DFT results

Crystal & Symmetry & Case & Functional & Remark & Result \\
\hline
an As vacancy near the interface of Al2O3 on Ga-terminated GaAs(001) & - & 1.7 Å into the GaAs from interface 1, the upper cation-terminated (001) face of GaAs against Al2O3, at a site bonded to 4 Ga & HSE06 & one site in one model; the defect moves or rebonds away from this site; this method missed its lab check & isotropic 75As hyperfine splitting constant of the atom bearing the most spin density, in the 0 charge state 391.2 MHz \\
tetragonal SrTiO3 & I4/mcm & Cr on Ti's site, net spin 2 μB at charge 0 and 3 μB at charge -1 & DD-r²SCAN & depends on the cell's size; may include a distortion of the host itself; such values missed their lab check & luminescence band width at 0 K for capture of an electron by the defect with charge 0 0.59 eV \\
4H-SiC & - & pair made of phosphorus replacing silicon and beryllium replacing silicon, 4H polytype, charge 0, spin 1/2, on the hexagonal site of Si and the quasi-cubic site of Si, about C1 symmetry, nucleus: Si with 4 C at 1.86 to 1.90 Å, 1.86 Å from the atom with the most spin, the 2nd highest in isotropic coupling's size of 3 such & DD-PBE0 on HSE06 geometries & - & ∫(ρ↑ − ρ↓) dV over the atom's Voronoi cell 0.007 electrons \\
reaction Ta((CH3)3CN)(N(CH3)2)2(NH2)* → Ta((CH3)3CN)(N(CH3)2)(NH2)* + N(CH3)2* on N-terminated ε-TaN(10-11) & - & - & rev-vdW-DF2 & this method puts whole depositions too far uphill & reaction energy for separately adsorbed reactants and products -0.91 eV \\